DFT results

rhombohedral La$_4$AgGa$_2$ (R$\bar{3}$m, No. 166); r²SCAN; plasma frequency 2.30 eV; v$_F$,rms 2.42 ×10⁵ m/s; ρ·λ 24.6 ×10⁻¹⁶ Ω m²; minimum plasma frequency 2.19 eV; Drude plasma energy (maximum over directions) 2.35 eV; resistivity × MFP along the best axis 23.1 ×10⁻¹⁶ Ω m²
LaIrGe2 (Immm); r²SCAN; plasma frequency 2.85 eV; v$_F$,rms 3.80 ×10⁵ m/s; ρ·λ 25.7 ×10⁻¹⁶ Ω m²; minimum plasma frequency 1.97 eV; Drude plasma energy (maximum over directions) 4.02 eV; resistivity × MFP along the best axis 13.7 ×10⁻¹⁶ Ω m²